Formula	System	Theory	Remark	Isotropic ⁹¹Zr hyperfine coupling a [MHz]
baddeleyite (zirconium oxide)	Ti_Zr-V_O complex, charge -1, spin 1/2, on the O site with 3 Zr at a mean 2.09 Å, about C1 symmetry, nucleus: Zr with 6 O at 2.04 to 2.29 Å, 3.85 Å from the atom with the most spin	HSE06	hardly checked against measurements for such a metal; the isotropic part is numerically unsure by about 3 MHz; the isotropic part lacks core polarization	32.3